Calculated properties

Calculations on LiPt2Zn [I4/mmm] with DFT (r2SCAN) yield a density of 14.08 g/cm³, an energy above competing phases of 12 meV/atom, a cohesive energy of 4.23 eV/atom and a states at Fermi level of 0.27 per eV per atom.
Calculations on TaCoB [Pnma] (nonmagnetic calculation) with DFT (r2SCAN) yield a shear modulus of 179 GPa and a Young's modulus of 449 GPa.
Calculations on SrCaMn2Ge2 [P4mm] with a test of r²SCAN's magnetic order (no splitting calculated) yield a mean altermagnetic splitting in HSE06 of 0.000 eV.
Calculations on Ba5W2O11 [P1] with DFT (r2SCAN) yield a density of 6.19 g/cm³, an energy above competing phases of 53 meV/atom and a cohesive energy of 6.08 eV/atom.
With DFT (r2SCAN), we obtain for cubic perovskite PbTiO3(310) surface a surface energy of 0.91 J/m².
Calculations on CsAg2As [P4/nmm] with DFT (r2SCAN) yield a formation energy of -0.32 eV per atom.
With DFT (r2SCAN), we obtain for K5YO4 [I-42m] a magnetic moment of 0.00 μB per atom.
Calculations on ThSnI [P4/nmm] with DFT (r2SCAN) yield a shear modulus of 18 GPa and a Young's modulus of 46 GPa.
With DFT (r2SCAN), we obtain for BeP2N4 [Fd-3m] a volume of 7.6 Å³ per atom.
Calculations on PdI2Br2 [P2/c] with rev-vdW-DF2 yield a volume of 29.8 Å³ per atom.
Calculations on TaBr5 [C2/m] with r²SCAN+rVV10 yield a magnetic moment of 0.00 μB per atom.
With DFT (r2SCAN), we obtain for NaCr5Se8 [C2/m] a formation energy of -0.87 eV per atom.